Computed values

amorphous gallium-zinc oxide (1:2 Ga:Zn), Zn atom (bonded to 4 O; 2.66 Å from the defect) at an O vacancy (charge +2; the missing O was bonded to 3 Zn; nearest metals Zn at 2.1 Å, Zn at 2.7 Å, Zn at 2.7 Å, Ga at 3.2 Å and Zn at 3.3 Å) by DFT (r2SCAN) (remark: such values missed their lab check; a learned potential made the glass; includes a lasting rearrangement of the glass) -> zinc-67 quadrupolar coupling C_Q -24.0 MHz, electric-field-gradient (EFG) asymmetry η 0.24
amorphous In-Ga-Zn-O (In:Ga:Zn = 2:1:3), Zn atom (bonded to 4 O; 2.71 Å from the defect) at an O vacancy holding two H (charge +2; as one H on metal and a hydroxyl; the missing O was bonded to 3 In and 1 Zn; nearest metals In at 2.1 Å, In at 2.1 Å, Zn at 2.5 Å, In at 2.6 Å and Zn at 3.2 Å) by LAK on r²SCAN geometries (remark: such values missed their lab check; a learned potential made the glass) -> zinc-67 quadrupolar coupling C_Q 27.3 MHz
amorphous In-Ga-Zn-O (In:Ga:Zn = 1:1:4), Zn atom (bonded to 5 O; to 4 O without the defect; 2.46 Å from the defect) at interstitial H (charge -1; as a hydroxyl; nearest metals Zn at 2.5 Å, Zn at 2.5 Å, In at 2.7 Å, Zn at 2.7 Å and Zn at 2.8 Å) by HSE06 on r²SCAN geometries (remark: such values missed their lab check; a learned potential made the glass; metals trap two of the electrons, and in HSE06 such forms are almost never as stable as charge +1; includes a lasting rearrangement of the glass) -> zinc-67 quadrupolar coupling C_Q 5.8 MHz
amorphous In-Ga-Zn-O (In:Ga:Zn = 1:3:6), Zn atom (bonded to 3 O at 1.85 to 1.89 Å), sample 5, generated by quenching, no defect introduced by LAK on r²SCAN geometries (remark: such values missed their lab check; a learned potential made the glass) -> zinc-67 quadrupolar coupling C_Q 61.7 MHz
amorphous Ga-Zn oxide (Ga:Zn = 1:1), Zn atom (bonded to 4 O; 3.83 Å from the defect) at an O vacancy (charge 0; the missing O was bonded to 2 Ga and 1 Zn; nearest metals Ga at 1.5 Å, Ga at 1.7 Å, Ga at 3.5 Å, Ga at 3.6 Å and Zn at 3.6 Å) by DFT (r2SCAN) (remark: such values missed their lab check; a learned potential made the glass; includes a lasting rearrangement of the glass) -> zinc-67 quadrupolar coupling C_Q 18.5 MHz, electric-field-gradient (EFG) asymmetry η 0.58
amorphous In-Ga-Zn-O (In:Ga:Zn = 1:1:2), Zn atom (bonded to 5 O at 1.97 to 2.18 Å), sample 7, generated by quenching, no defect introduced by LAK on r²SCAN geometries (remark: such values missed their lab check; a learned potential made the glass) -> zinc-67 quadrupolar coupling C_Q 19.1 MHz
amorphous In-Zn oxide (In:Zn = 1:5), Zn atom (bonded to 3 O at 1.84 to 1.97 Å), defect-free, quenched sample 6 by r²SCAN with semicore states (remark: such values missed their lab check; a learned potential made the glass) -> zinc-67 quadrupolar coupling C_Q 53.5 MHz
amorphous gallium-zinc oxide (1:5 Ga:Zn), Zn atom (bonded to 3 O and 1 H; to 4 O without the defect; 1.61 Å from the defect) at an O vacancy holding one H (charge +1; as H on metal; the missing O was bonded to 4 Zn; nearest metals Zn at 1.6 Å, Zn at 2.0 Å, Zn at 2.1 Å, Zn at 2.9 Å and Zn at 3.5 Å) by DFT (r2SCAN) (remark: such values missed their lab check; a learned potential made the glass) -> zinc-67 quadrupolar coupling C_Q -24.0 MHz, electric-field-gradient (EFG) asymmetry η 0.16
amorphous In-Ga-Zn-O (In:Ga:Zn = 4:1:1), Zn atom (bonded to 4 O at 1.97 to 2.10 Å), sample 6, generated by quenching, no defect introduced by LAK on r²SCAN geometries (remark: such values missed their lab check; a learned potential made the glass) -> zinc-67 quadrupolar coupling C_Q 20.5 MHz
amorphous In-Zn oxide (In:Zn = 1:2), Zn atom (bonded to 4 O; 3.43 Å from the defect) at an O vacancy (charge 0; the missing O was bonded to 4 Zn; nearest metals Zn at 1.6 Å, Zn at 1.7 Å, Zn at 1.8 Å, Zn at 2.4 Å and Zn at 3.4 Å) by LAK on r²SCAN geometries (remark: such values missed their lab check; a learned potential made the glass) -> zinc-67 quadrupolar coupling C_Q -23.9 MHz
amorphous In-Ga-Zn-O (In:Ga:Zn = 2:3:1), Zn atom (bonded to 3 O and 1 H; to 4 O without the defect; 1.66 Å from the defect) at an O vacancy holding one H (charge -1; as H on metal; the missing O was bonded to 1 In, 1 Ga and 2 Zn; nearest metals Zn at 1.8 Å, Zn at 1.9 Å, Ga at 2.1 Å, In at 2.4 Å and In at 3.4 Å) by LAK on r²SCAN geometries (remark: such values missed their lab check; a learned potential made the glass; metals trap two of the electrons, and in HSE06 such forms are almost never as stable as charge +1) -> zinc-67 quadrupolar coupling C_Q 19.3 MHz
amorphous In-Ga-Zn oxide (In:Ga:Zn = 1:3:2), Zn atom (bonded to 4 O; 3.74 Å from the defect) at interstitial H (charge -1; as a hydroxyl; nearest metals Ga at 2.4 Å, Zn at 2.5 Å, In at 2.6 Å, Zn at 2.8 Å and Zn at 2.8 Å) by HSE06 on r²SCAN geometries (remark: such values missed their lab check; a learned potential made the glass; metals trap two of the electrons, and in HSE06 such forms are almost never as stable as charge +1) -> zinc-67 quadrupolar coupling C_Q 49.8 MHz
amorphous indium-zinc oxide (1:1 In:Zn), Zn atom (bonded to 4 O; 3.16 Å from the defect) at interstitial H (charge -1; as H on metal; nearest metals In at 1.8 Å, In at 1.9 Å, Zn at 2.9 Å, Zn at 3.0 Å and Zn at 3.2 Å) by HSE06 on r²SCAN geometries (remark: such values missed their lab check; a learned potential made the glass; usually not the lowest form at this charge; the sign means little, as η is near 1) -> zinc-67 quadrupolar coupling C_Q -25.4 MHz
amorphous In-Ga-Zn-O (In:Ga:Zn = 1:2:1), Zn atom (bonded to 3 O; to 4 O without the defect; 2.60 Å from the defect) at interstitial H (charge -1; as H on metal; nearest metals Ga at 1.6 Å, Zn at 2.2 Å, Zn at 2.6 Å, Ga at 3.1 Å and Ga at 3.2 Å) by DFT (r2SCAN) (remark: such values missed their lab check; a learned potential made the glass; usually not the lowest form at this charge; includes a lasting rearrangement of the glass) -> zinc-67 quadrupolar coupling C_Q 45.2 MHz, electric-field-gradient (EFG) asymmetry η 0.15
amorphous In-Zn oxide (In:Zn = 1:3), Zn atom (bonded to 4 O at 1.93 to 1.98 Å), defect-free, quenched sample 6 by LAK on r²SCAN geometries (remark: such values missed their lab check; a learned potential made the glass) -> zinc-67 quadrupolar coupling C_Q 15.5 MHz
amorphous In-Ga-Zn-O (In:Ga:Zn = 3:1:1), Zn atom (bonded to 4 O; 2.81 Å from the defect) at interstitial H (charge +1; as a hydroxyl; nearest metals Ga at 2.4 Å, In at 2.6 Å, In at 2.7 Å, Zn at 2.8 Å and In at 3.0 Å) by DFT (r2SCAN) (remark: such values missed their lab check; a learned potential made the glass) -> zinc-67 quadrupolar coupling C_Q 11.8 MHz, electric-field-gradient (EFG) asymmetry η 0.75